{"compound": "S–Ca pair (neutral atoms, isolated)", "system": "lowest electronic state found, relative to the separate atoms", "method": "scalar-relativistic CCSD(T)", "remark": "not checked against measurements; less sure, as one determinant describes the pair poorly", "V(r = 1.3 Å) [eV]": 23.81}
{"compound": "C–As pair (neutral atoms, isolated)", "system": "lowest electronic state found, relative to the separate atoms", "method": "scalar-relativistic ωB97M-V", "remark": "not checked against measurements", "V(r = 0.4 Å) [eV]": 814.4, "V(r = 0.45 Å) [eV]": 578.4, "V(r = 0.5 Å) [eV]": 419.2, "V(r = 0.6 Å) [eV]": 234.2, "V(r = 0.7 Å) [eV]": 139.8, "V(r = 0.8 Å) [eV]": 86.32}
{"compound": "Ne–Zn pair (neutral atoms, isolated)", "system": "lowest electronic state found, relative to the separate atoms", "method": "scalar-relativistic CCSD(T)", "remark": "not checked against measurements", "V(r = 1.6 Å) [eV]": 3.551, "V(r = 1.8 Å) [eV]": 1.840, "V(r = 2 Å) [eV]": 1.017, "V(r = 2.2 Å) [eV]": 0.575, "V(r = 2.4 Å) [eV]": 0.325, "V(r = 2.6 Å) [eV]": 0.180}
{"compound": "Li–Cs pair (neutral atoms, isolated)", "system": "lowest electronic state found, relative to the separate atoms", "method": "scalar-relativistic r2SCAN", "remark": "not checked against measurements", "V(r = 0.8 Å) [eV]": 100.3, "V(r = 0.9 Å) [eV]": 68.57, "V(r = 1 Å) [eV]": 48.57, "V(r = 1.1 Å) [eV]": 35.10, "V(r = 1.2 Å) [eV]": 25.55, "V(r = 1.3 Å) [eV]": 18.60}
{"compound": "H–Rb pair (neutral atoms, isolated)", "system": "lowest electronic state found, relative to the separate atoms", "method": "scalar-relativistic r2SCAN", "remark": "not checked against measurements", "V(r = 0.6 Å) [eV]": 62.97, "V(r = 0.7 Å) [eV]": 39.49, "V(r = 0.8 Å) [eV]": 25.48, "V(r = 0.9 Å) [eV]": 17.09, "V(r = 1 Å) [eV]": 11.92, "V(r = 1.1 Å) [eV]": 8.239}
{"compound": "He–Sb pair (neutral atoms, isolated)", "system": "lowest electronic state found, relative to the separate atoms", "method": "scalar-relativistic ωB97M-V", "remark": "not checked against measurements", "V(r = 1.4 Å) [eV]": 4.944, "V(r = 1.5 Å) [eV]": 3.650, "V(r = 1.6 Å) [eV]": 2.822, "V(r = 1.8 Å) [eV]": 1.945, "V(r = 2 Å) [eV]": 1.424, "V(r = 2.2 Å) [eV]": 0.814}
{"compound": "Ar–Rb pair (neutral atoms, isolated)", "system": "lowest electronic state found, relative to the separate atoms", "method": "scalar-relativistic PBE0", "remark": "not checked against measurements", "V(r = 0.2 Å) [eV]": 12071.7, "V(r = 0.25 Å) [eV]": 7383.4, "V(r = 0.3 Å) [eV]": 4822.1, "V(r = 0.35 Å) [eV]": 3340.0, "V(r = 0.4 Å) [eV]": 2414.0, "V(r = 0.45 Å) [eV]": 1741.7}
{"compound": "S–Se pair (neutral atoms, isolated)", "system": "lowest electronic state found, relative to the separate atoms", "method": "scalar-relativistic r2SCAN", "remark": "not checked against measurements", "V(r = 0.2 Å) [eV]": 10195.8, "V(r = 0.25 Å) [eV]": 6287.3, "V(r = 0.3 Å) [eV]": 4070.4, "V(r = 0.35 Å) [eV]": 2771.6, "V(r = 0.4 Å) [eV]": 1975.6, "V(r = 0.45 Å) [eV]": 1459.4}
{"compound": "Si–Nb pair (neutral atoms, isolated)", "system": "lowest electronic state found, relative to the separate atoms", "method": "scalar-relativistic Hartree-Fock", "remark": "not checked against measurements", "V(r = 0.5 Å) [eV]": 1125.8, "V(r = 0.6 Å) [eV]": 634.9, "V(r = 0.7 Å) [eV]": 391.5, "V(r = 0.8 Å) [eV]": 256.4, "V(r = 0.9 Å) [eV]": 170.8, "V(r = 1 Å) [eV]": 112.4}
{"compound": "Ru–Re pair (neutral atoms, isolated)", "system": "lowest electronic state found, relative to the separate atoms", "method": "scalar-relativistic PBE0", "remark": "not checked against measurements; lacks spin-orbit coupling, which matters here", "V(r = 1.1 Å) [eV]": 135.3, "V(r = 1.2 Å) [eV]": 79.72, "V(r = 1.3 Å) [eV]": 45.79, "V(r = 1.4 Å) [eV]": 25.13, "V(r = 1.5 Å) [eV]": 12.73, "V(r = 1.6 Å) [eV]": 5.471}
{"compound": "an isolated pair of neutral Mg and Pd atoms", "system": "lowest electronic state found, relative to the separate atoms", "method": "scalar-relativistic LDA", "remark": "not checked against measurements", "V(r = 1.1 Å) [eV]": 56.76, "V(r = 1.2 Å) [eV]": 34.86, "V(r = 1.3 Å) [eV]": 21.17, "V(r = 1.4 Å) [eV]": 12.57, "V(r = 1.5 Å) [eV]": 7.107, "V(r = 1.6 Å) [eV]": 3.589}
{"compound": "an isolated pair of neutral Mg and Ga atoms", "system": "lowest electronic state found, relative to the separate atoms", "method": "scalar-relativistic PBE0", "remark": "not checked against measurements", "V(r = 1.8 Å) [eV]": 3.731, "V(r = 2 Å) [eV]": 1.670, "V(r = 2.2 Å) [eV]": 0.481, "V(r = 2.4 Å) [eV]": -0.116, "V(r = 2.6 Å) [eV]": -0.377}
{"compound": "Os–Pb pair (neutral atoms, isolated)", "system": "lowest electronic state found, relative to the separate atoms", "method": "scalar-relativistic Hartree-Fock", "remark": "not checked against measurements", "V(r = 0.45 Å) [eV]": 8156.7, "V(r = 0.5 Å) [eV]": 5652.3, "V(r = 0.6 Å) [eV]": 2938.4, "V(r = 0.7 Å) [eV]": 1647.6, "V(r = 0.8 Å) [eV]": 965.6, "V(r = 0.9 Å) [eV]": 586.5}
{"compound": "Cu–Xe pair (neutral atoms, isolated)", "system": "lowest electronic state found, relative to the separate atoms", "method": "scalar-relativistic PBE0", "remark": "not checked against measurements", "V(r = 2.2 Å) [eV]": 0.798, "V(r = 2.4 Å) [eV]": 0.314, "V(r = 2.6 Å) [eV]": 0.127}
{"compound": "an isolated pair of neutral Ba and Hg atoms", "system": "lowest electronic state found, relative to the separate atoms", "method": "scalar-relativistic ωB97M-V", "remark": "not checked against measurements", "V(r = 0.9 Å) [eV]": 584.6, "V(r = 1 Å) [eV]": 369.1, "V(r = 1.1 Å) [eV]": 236.2, "V(r = 1.2 Å) [eV]": 154.0, "V(r = 1.3 Å) [eV]": 102.5, "V(r = 1.4 Å) [eV]": 69.32}
{"compound": "Rh–Ir pair (neutral atoms, isolated)", "system": "lowest electronic state found, relative to the separate atoms", "method": "scalar-relativistic Hartree-Fock", "remark": "not checked against measurements", "V(r = 0.9 Å) [eV]": 412.0, "V(r = 1 Å) [eV]": 247.6}
{"compound": "N–As pair (neutral atoms, isolated)", "system": "lowest electronic state found, relative to the separate atoms", "method": "scalar-relativistic ωB97M-V", "remark": "not checked against measurements", "V(r = 0.125 Å) [eV]": 10920.6, "V(r = 0.15 Å) [eV]": 7859.0, "V(r = 0.2 Å) [eV]": 4479.0, "V(r = 0.25 Å) [eV]": 2834.1, "V(r = 0.3 Å) [eV]": 1930.8, "V(r = 0.35 Å) [eV]": 1325.6}
{"compound": "an isolated pair of neutral Cd and La atoms", "system": "lowest electronic state found, relative to the separate atoms", "method": "scalar-relativistic r2SCAN", "remark": "not checked against measurements; r2SCAN's free La atom has a configuration that isn't the lowest in CCSD(T)", "V(r = 1.1 Å) [eV]": 182.1, "V(r = 1.2 Å) [eV]": 119.1, "V(r = 1.3 Å) [eV]": 79.94, "V(r = 1.4 Å) [eV]": 54.72, "V(r = 1.5 Å) [eV]": 37.98, "V(r = 1.6 Å) [eV]": 26.49}
{"compound": "an isolated pair of neutral Si and Hf atoms", "system": "lowest electronic state found, relative to the separate atoms", "method": "scalar-relativistic Hartree-Fock", "remark": "not checked against measurements; lacks spin-orbit coupling, which matters here", "V(r = 0.9 Å) [eV]": 188.3, "V(r = 1 Å) [eV]": 122.3, "V(r = 1.1 Å) [eV]": 79.25, "V(r = 1.2 Å) [eV]": 51.53, "V(r = 1.3 Å) [eV]": 33.97, "V(r = 1.4 Å) [eV]": 22.77}
{"compound": "Li–Ar pair (neutral atoms, isolated)", "system": "lowest electronic state found, relative to the separate atoms", "method": "scalar-relativistic MP2", "remark": "not checked against measurements", "V(r = 0.05 Å) [eV]": 11050.0, "V(r = 0.07 Å) [eV]": 7057.5, "V(r = 0.1 Å) [eV]": 4208.3, "V(r = 0.125 Å) [eV]": 2972.8, "V(r = 0.15 Å) [eV]": 2211.1, "V(r = 0.2 Å) [eV]": 1360.8}
{"compound": "an isolated pair of neutral Ne and S atoms", "system": "lowest electronic state found, relative to the separate atoms", "method": "scalar-relativistic r2SCAN", "remark": "not checked against measurements", "V(r = 0.35 Å) [eV]": 1055.7, "V(r = 0.4 Å) [eV]": 768.1, "V(r = 0.45 Å) [eV]": 581.5, "V(r = 0.5 Å) [eV]": 453.0, "V(r = 0.6 Å) [eV]": 264.3, "V(r = 0.7 Å) [eV]": 150.0}
{"compound": "Kr–Re pair (neutral atoms, isolated)", "system": "lowest electronic state found, relative to the separate atoms", "method": "scalar-relativistic Hartree-Fock", "remark": "not checked against measurements; lacks spin-orbit coupling, which matters here", "V(r = 3 Å) [eV]": 0.609, "V(r = 3.25 Å) [eV]": 0.360, "V(r = 3.5 Å) [eV]": 0.211, "V(r = 3.75 Å) [eV]": 0.123}
{"compound": "Pd–I pair (neutral atoms, isolated)", "system": "lowest electronic state found, relative to the separate atoms", "method": "scalar-relativistic CCSD(T)", "remark": "not checked against measurements", "V(r = 1.6 Å) [eV]": 16.93, "V(r = 1.8 Å) [eV]": 5.189, "V(r = 2 Å) [eV]": 0.345, "V(r = 2.2 Å) [eV]": -1.494}
{"compound": "Na–I pair (neutral atoms, isolated)", "system": "lowest electronic state found, relative to the separate atoms", "method": "scalar-relativistic MP2", "remark": "not checked against measurements", "V(r = 2 Å) [eV]": -0.448, "V(r = 2.2 Å) [eV]": -2.229}
{"compound": "Cu–Kr pair (neutral atoms, isolated)", "system": "lowest electronic state found, relative to the separate atoms", "method": "scalar-relativistic LDA", "remark": "not checked against measurements", "V(r = 0.6 Å) [eV]": 931.1, "V(r = 0.7 Å) [eV]": 537.9, "V(r = 0.8 Å) [eV]": 302.2, "V(r = 0.9 Å) [eV]": 176.7, "V(r = 1 Å) [eV]": 107.5, "V(r = 1.1 Å) [eV]": 67.24}
{"compound": "Pd–Ir pair (neutral atoms, isolated)", "system": "lowest electronic state found, relative to the separate atoms", "method": "scalar-relativistic PBE0", "remark": "not checked against measurements; lacks spin-orbit coupling, which matters here", "V(r = 1.8 Å) [eV]": 3.207, "V(r = 2 Å) [eV]": -0.600, "V(r = 2.2 Å) [eV]": -1.753}
{"compound": "an isolated pair of neutral Ru and Rh atoms", "system": "lowest electronic state found, relative to the separate atoms", "method": "scalar-relativistic CCSD(T)", "remark": "not checked against measurements", "V(r = 0.4 Å) [eV]": 5478.7, "V(r = 0.45 Å) [eV]": 3880.1, "V(r = 0.5 Å) [eV]": 2842.9, "V(r = 0.6 Å) [eV]": 1622.5, "V(r = 0.7 Å) [eV]": 947.8, "V(r = 0.8 Å) [eV]": 545.3}
{"compound": "Sc–Ta pair (neutral atoms, isolated)", "system": "lowest electronic state found, relative to the separate atoms", "method": "scalar-relativistic r2SCAN", "remark": "not checked against measurements; lacks spin-orbit coupling, which matters here", "V(r = 1 Å) [eV]": 133.0, "V(r = 1.1 Å) [eV]": 83.09, "V(r = 1.2 Å) [eV]": 52.14, "V(r = 1.3 Å) [eV]": 31.85, "V(r = 1.4 Å) [eV]": 18.65, "V(r = 1.5 Å) [eV]": 10.24}
{"compound": "Li–Se pair (neutral atoms, isolated)", "system": "lowest electronic state found, relative to the separate atoms", "method": "scalar-relativistic LDA", "remark": "not checked against measurements", "V(r = 0.8 Å) [eV]": 51.10, "V(r = 0.9 Å) [eV]": 32.96, "V(r = 1 Å) [eV]": 21.91, "V(r = 1.1 Å) [eV]": 14.50, "V(r = 1.2 Å) [eV]": 9.203, "V(r = 1.3 Å) [eV]": 5.386}
{"compound": "Ti–Zn pair (neutral atoms, isolated)", "system": "lowest electronic state found, relative to the separate atoms", "method": "scalar-relativistic ωB97M-V", "remark": "not checked against measurements", "V(r = 0.2 Å) [eV]": 11980.3, "V(r = 0.25 Å) [eV]": 7276.3, "V(r = 0.3 Å) [eV]": 4693.7, "V(r = 0.35 Å) [eV]": 3200.4, "V(r = 0.4 Å) [eV]": 2283.1, "V(r = 0.45 Å) [eV]": 1633.4}
{"compound": "an isolated pair of neutral Ba and W atoms", "system": "lowest electronic state found, relative to the separate atoms", "method": "scalar-relativistic r2SCAN", "remark": "not checked against measurements; lacks spin-orbit coupling, which matters here", "V(r = 2 Å) [eV]": 2.378, "V(r = 2.2 Å) [eV]": 0.196, "V(r = 2.4 Å) [eV]": -0.782, "V(r = 2.6 Å) [eV]": -1.147}
{"compound": "Cr–In pair (neutral atoms, isolated)", "system": "lowest electronic state found, relative to the separate atoms", "method": "scalar-relativistic ωB97M-V", "remark": "not checked against measurements", "V(r = 0.6 Å) [eV]": 1046.7, "V(r = 0.7 Å) [eV]": 592.2, "V(r = 0.8 Å) [eV]": 357.7, "V(r = 0.9 Å) [eV]": 228.1, "V(r = 1 Å) [eV]": 150.9, "V(r = 1.1 Å) [eV]": 101.7}